Simulation summary

Crystal, Method, Remark, n-type barrier height [eV], p-type barrier height [eV]
"MnSi/Si(100), with interfacial Pd", r2SCAN with HSE06 band edges, this method failed its lab check, 0.64, 0.48